Within DFT-r2SCAN, the (100) surface of monoclinic Ta4MoVC6 in #12 (9.3 Å thick film) is found to have a mean nearest-neighbour (NN) spacing of 2.105 Å, a distance between the top and bottom atomic planes of the slab of 8.096 Å and a minimum interatomic distance of 1.971 Å.

The (110) surface of orthorhombic CoPt2Ni in #25 (8.6 Å thick film) was studied in DFT (LDA), where its electronic density of states near the Fermi level (within about 0.2 eV) equals 1.315 states/eV per atom, its spin polarization P close to the Fermi level equals -59.71 % and its largest local magnetic moment (spin contribution) equals 1.941 Bohr magnetons.

Sb substituting for Sn (11-fold site) in SrSn4 in C2/c (1 in 24) was studied in LAK (remark: doubtful: it includes the strain energy of another functional's geometry), where its substitution energy E_sub equals -0.17 eV.

Within DFT-r2SCAN, In2TeS4 in I4/m is found to have a m_e* of 0.32 m0.

Within DFT-PBEsol, the (101) surface of tetragonal CaLa4Zn5 in #123 (10.8 Å thick film) is found to have a WF of 3.16 eV.

cubic NbCo4Ag in #216 was studied in DFT (LDA), where its C44 equals 115.4 GPa, its largest local magnetic moment (spin contribution) equals 0.675 Bohr magnetons, its magnetocrystalline anisotropy energy (positive for an easy axis) equals 0.000 meV/atom, its uniaxial magnetocrystalline anisotropy constant K_u (positive for easy axis) equals 0.000 MJ/m³, its orbital moment m_orb of the most strongly magnetic element equals 0.050 Bohr magnetons and its VRH Poisson's ratio equals 0.308.

Within MS0, cubic Cs2RbScF6 in #225 is found to have a V/N of 21.0 Å^3/atom.

Within PET-MAD-S 1.6 (machine-learned potential), a substitutional zinc impurity at the lithium site in tetragonal NaLiPo in #129 (1 of 8 replaced) is found to have a substitution energy E_sub of 1.68 eV.